When orthorhombic HfWRe<sub>2</sub>N<sub>6</sub> (Cmcm, orthorhombic) is calculated with HSE06, the computed bandgap energy is 0.47 eV. When trigonal Rb<sub>2</sub>Na<sub>2</sub>Sn<sub>2</sub>Sb<sub>2</sub>BrCl (P-3m1, trigonal) is calculated with AMSET without the carriers' screening of phonons (r²SCAN's bands fitted to HSE06's, with spin-orbit coupling), the fraction of electron scattering due to polar phonons in the pure crystal at 600 K is 86 %, the n-type power factor anisotropy at 600 K (AMSET, best-axis peak over worst-axis value at the same doping) is 58.2, the peak n-type thermoelectric power factor S²σ at 600 K along the most favorable axis, from AMSET is 31.8 μW/(cm K²), the AMSET n-type conductivity at 600 K for n = 10¹⁹ cm⁻³ is 45 S/cm and the AMSET carrier mobility at an n-type doping level of 10¹⁹ cm⁻³ and T = 600 K is 28 cm² V⁻¹ s⁻¹. We ran r²SCAN on cubic Sc<sub>2</sub>Pt<sub>2</sub>BiSb (F-43m, cubic) (temperature: 300, grain: 50) and found that its phonon thermal conductivity κ<sub>ph</sub> in the direction where it is highest, from the Boltzmann equation with r2SCAN at 300 K is 7.67 W m-1 K-1, its isotopically pure average lattice thermal conductivity at 300 K (r2SCAN, BTE) is 7.69 W m-1 K-1, its proportion of heat-carrying phonon scattering due to four-phonon interactions in an r2SCAN BTE calculation at 300 K is 4.7 %, its κ-weighted median phonon MFP (r2SCAN, BTE, 300 K) is 117.8 nm, its a-axis lattice thermal conductivity at 300 K (r2SCAN, phonon BTE) is 7.67 W m-1 K-1 and its lattice thermal conductivity along the b axis at 300 K (BTE, r2SCAN) is 7.67 W m-1 K-1. We ran r²SCAN on a (101)-oriented tetragonal ZnSi<sub>2</sub>As<sub>2</sub>Te<sub>2</sub> surface (P-42<sub>1</sub>m, tetragonal) and found that its ionization energy is 5.11 eV. When MgHgCd2S4 (I-42m) is calculated with HSE06, the computed E<sub>g</sub> (direct) is 2.21 eV. When TlBiS4 (Ibca) (temperature: 900, bands: hse06, carriers: electrons, doping: 19) is calculated with AMSET without the carriers' screening of phonons (r²SCAN's bands fitted to HSE06's, with spin-orbit coupling), the Seebeck coefficient calculated with AMSET at 900 K and an electron concentration of 10¹⁹ cm⁻³ is -344 μV/K, the maximum n-type power factor at 900 K (AMSET) is 6.6 μW/(cm K²), the peak n-type thermoelectric power factor S²σ at 900 K along the most favorable axis, from AMSET is 7.7 μW/(cm K²), the n-type power factor anisotropy at 900 K (AMSET, best-axis peak over worst-axis value at the same doping) is 1.4 and the peak n-type ZT at 900 K with an assumed lattice thermal conductivity is 0.51. We ran a thermal average over PBEsol's bands (fitted to HSE06's) on monoclinic Rb<sub>2</sub>Tl<sub>2</sub>PbO<sub>6</sub> (C2/m, monoclinic) and found that its HSE06 conductivity effective mass of electrons is 0.360 m0. We ran r²SCAN on cubic Sc<sub>4</sub>CN<sub>3</sub> (Pm-3m, cubic) and found that its ⟨ε<sub>2</sub>^inter⟩ (λ = 800–2500 nm) is 7.9, its spectrally averaged (700–1350 nm) volume-normalised absorption of a small nanosphere in water is 17.2 μm² per μm³ and its spectrally averaged (400–700 nm) volume-normalised absorption of a small nanosphere in water is 17.2 μm² per μm³.